{"formula": "Ba3SrSc2Ta2O12", "sg": "P21/m", "xc": "an optimally tuned hybrid (PBE-based)", "tuned fraction of short-range exact exchange [%]": 25.0, "mean-square spread of the Wannier orbital chosen for optimal tuning [Å²]": 1.50}
{"formula": "BeI2", "sg": "Ibam", "xc": "an optimally tuned hybrid (PBE-based)", "tuned fraction of short-range exact exchange [%]": 45.3, "mean-square spread of the Wannier orbital chosen for optimal tuning [Å²]": 2.31}
{"formula": "AgCuSb2Se4", "sg": "P21/m", "xc": "an optimally tuned hybrid (PBE-based)", "tuned fraction of short-range exact exchange [%]": 25.0, "mean-square spread of the Wannier orbital chosen for optimal tuning [Å²]": 3.53}
{"formula": "RuN3F2", "sg": "P-1", "xc": "an optimally tuned hybrid (PBE-based)", "tuned fraction of short-range exact exchange [%]": 23.2, "mean-square spread of the Wannier orbital chosen for optimal tuning [Å²]": 2.26}
{"formula": "MoO3", "sg": "Amm2", "xc": "an optimally tuned hybrid (PBE-based)", "tuned fraction of short-range exact exchange [%]": 18.5, "mean-square spread of the Wannier orbital chosen for optimal tuning [Å²]": 1.17}
{"formula": "Cs4HgCdSn2", "sg": "P42/m", "xc": "an optimally tuned hybrid (PBE-based)", "tuned fraction of short-range exact exchange [%]": 15.2, "mean-square spread of the Wannier orbital chosen for optimal tuning [Å²]": 7.56}
{"formula": "Hg(IO3)2", "sg": "Pca21", "xc": "an optimally tuned hybrid (PBE-based)", "tuned fraction of short-range exact exchange [%]": 24.3, "mean-square spread of the Wannier orbital chosen for optimal tuning [Å²]": 0.91}
{"formula": "Ba4Al6O13", "sg": "P63mc", "xc": "an optimally tuned hybrid (PBE-based)", "tuned fraction of short-range exact exchange [%]": 20.0, "mean-square spread of the Wannier orbital chosen for optimal tuning [Å²]": 1.63}
{"formula": "SrHgO2", "sg": "R-3m", "xc": "an optimally tuned hybrid (PBE-based)", "tuned fraction of short-range exact exchange [%]": 24.6, "mean-square spread of the Wannier orbital chosen for optimal tuning [Å²]": 1.43}
{"formula": "zinc blende GaAs", "sg": "F-43m", "xc": "an optimally tuned hybrid (PBE-based)", "tuned fraction of short-range exact exchange [%]": 25.3, "mean-square spread of the Wannier orbital chosen for optimal tuning [Å²]": 3.67}